At the DFT (PBEsol) level, ZrAgSn2 (P4/mmm) shows a cell volume per atom of 20.8 Å3/atom. According to optB86b-vdW, a neutral Si vacancy (site 1 of 2) in 6R-CaSi2 (R-3m) (24-atom cell, Si-rich) (remark: doubtful: it includes the strain energy of another functional's geometry) has an energy of formation of 0.98 eV. At the DFT (r2SCAN) level, the (110) face of TaNb$_{10}$ (C2/m) (9.6 Å film) shows a vacuum work function of 3.50 eV. According to r2SCAN+rVV10, a neutral native Cl interstitial ($\mathrm{Cl_{i}}$) in SnClBr (Pnma) (24-atom cell) (remark: doubtful) has a calculated max. energy gap near E$_{F}$ of 1.319 eV. According to hybrid DFT (HSE06), the (100) surface of KAuBr3 (C2/m) (21.5 Å film) (remark: doubtful: it includes the strain energy of another functional's geometry) has a surface energy per unit area of 0.12 J/m^2. At the DFT (r2SCAN) level, SnGeSi (I-4m2) shows a cell parameter a of 4.164 Å and a cell length c of 17.72 Å. At the DFT (PBEsol) level, a neutral Hf-on-Ni antisite defect (HfNi) in Hf$_{4}$NiGe (I422) (24-atom cell) shows an electronic DOS in a window of about ±0.4 eV centered on the Fermi energy of 0.998 states/eV per atom. At the r2SCAN-L level, a neutral Sr-on-Pb antisite defect (SrPb) in Sr$_{3}$PbTe$_{4}$ (P4/mmm) (32-atom cell, from the pure elements) (remark: doubtful: it includes the strain energy of another functional's geometry) shows an energy of formation of -2.87 eV. According to hybrid DFT (HSE06), the (001) surface of TiMo (Pmmn) (8.9 Å film) has a vacuum work function of 4.71 eV. According to EV93, a neutral P vacancy (site 4 of 7) in InGaAl5P7 (R3m) (42-atom cell) (remark: doubtful) has a M$_{tot}$ per cell of 1.002 Bohr magnetons. According to SevenNet-l3i5 (machine-learned potential), LaPtO$_{4}$ (P$\bar{1}$) has a cell volume per atom of 14.6 Å3/atom. According to MS-B86bl, a neutral vacant Ga site (VGa) in Ca$_{5}$MgGa$_{2}$ (Fmmm) (32-atom cell) has an electronic DOS in a window of about ±0.4 eV centered on the Fermi energy of 0.847 states/eV per atom. At the DFT (PBEsol) level, the (11$\bar{2}$0) face of In$_{3}$PSb$_{2}$ (P$\bar{3}$m1) (4.0 Å film) shows an electronic DOS in a window of about ±0.2 eV centered on the Fermi energy of 0.091 states/eV per atom. According to DFT (PBEsol), the (010) surface of PtPdTe2Se2 (Pc) (13.0 Å film) has a vacuum work function of 4.52 eV. According to DFT (PBEsol), a neutral Se-on-Te antisite (site 2 of 2) in Cd5SeTe4 (I-4m2) (30-atom cell, from the pure elements) (remark: doubtful: it relaxed to a cell whose proportions differ from the given one's by over 8%) has an energy of formation of -0.32 eV. According to DFT (PBEsol), the (10$\bar{1}$0) face of BaPt$_{2}$In (P6$_{3}$/mmc) (12.0 Å film) has a vacuum work function of 3.64 eV. At the hybrid DFT (HSE06) level, TiTaNbRh (F$\bar{4}$3m) shows an electronic DOS in a window of about ±0.2 eV centered on the Fermi energy of 0.813 states/eV per atom and an avg. Fermi velocity v$_{F}$ of 3.969 10⁵ m/s. According to DFT (r2SCAN), a neutral vacant In site (VIn) (site 1 of 3) in PtIn$_{6}$ (P4/mmm) (28-atom cell) has an electronic DOS in a window of about ±0.4 eV centered on the Fermi energy of 0.442 states/eV per atom. According to DFT (r2SCAN), the (100) surface of CaTi2Ga4 (I4/mmm) (6.8 Å film) has an average nearest-neighbor distance ⟨d$_{NN}$⟩ of 2.664 Å, a vertical distance between the film's topmost and bottommost nuclei of 5.949 Å and a minimum nearest-neighbour distance of 2.500 Å. According to DFT (r2SCAN), Rb$_{2}$CdPb (Cmcm) has a cell parameter a of 11.53 Å, a unit-cell parameter b of 8.812 Å and a cell length c of 6.777 Å. At the DFT-LDA level, the (100) surface of Ni2CuAl (I4/mmm) (3.7 Å film) shows an electronic DOS in a window of about ±0.2 eV centered on the Fermi energy of 0.598 states/eV per atom. At the hybrid DFT (HSE06) level, a Ni substitutional on Pd (NiPd) in Pd$_{6}$Cu$_{2}$B (Fm$\bar{3}$m) (1 in 24) shows a substitutional energy of 0.78 eV. At the DFT (r2SCAN) level, Ag$_{2}$CdSnS$_{2}$Se$_{2}$ (Fmm2) shows a cell parameter a of 8.202 Å, a unit-cell parameter b of 8.416 Å and a cell length c of 12.16 Å. At the DFT (r2SCAN) level, the (110) face of CdHg$_{2}$Te$_{3}$ (F222) (6.0 Å film) shows a calculated minimum direct band gap of 1.520 eV.